DFT results

[HSE06] α-quartz SiO₂ (space group P3₂21), complex of a Si vacancy and a F-on-O substitution, charge -2, spin 1/2, about C1 symmetry, nucleus: O with 1 Si at 1.60 Å, with the most spin (remark: HSE06, which gave the structure, may spread the hole too far): ¹⁷O hyperfine coupling (Axx + Ayy + Azz)/3 = -73.5 MHz, ¹⁷O anisotropic hfi parameter (A∥ − a)/2 = -99.5 MHz, ¹⁷O quadrupole coupling constant = -10.2 MHz, electric field gradient asymmetry parameter = 0.62, Voronoi spin population of the atom = 0.645 electrons, net s-electron spin within the atom's projector augmented-wave sphere = 0.013 electrons
[HSE06] o-HfO₂ (space group Pca2₁), complex of an O vacancy and a Hf vacancy, charge -1, spin 1/2, on the O site with 3 Hf at a mean 2.10 Å, about C1 symmetry, nucleus: O with 3 Hf at 2.03 to 2.14 Å, 2.72 Å from the atom with the most spin (remark: this charge is never the stable one; the electron may be partly the host's own): ¹⁷O hyperfine coupling (Axx + Ayy + Azz)/3 = -3.82 MHz, ¹⁷O anisotropic hfi parameter (A∥ − a)/2 = -2.89 MHz, ¹⁷O quadrupole coupling constant = 2.27 MHz, electric field gradient asymmetry parameter = 0.41, Voronoi spin population of the atom = 0.014 electrons, net s-electron spin within the atom's projector augmented-wave sphere = 0.001 electrons